Task: estimate the WC result for the barium platinum germanide BaPtGe (P-6m2, no. 187) (keeping the BaPtSb lattice) (remark: doubtful).
Answer: average v_F 3.383 10⁵ m/s

Task: estimate the HSEsol result for the hafnium titanium oxide HfTi3O8 (Cmmm, no. 65) (uniaxial strain ∥ [010]: +0.75%).
Answer: calculated band gap 3.4 eV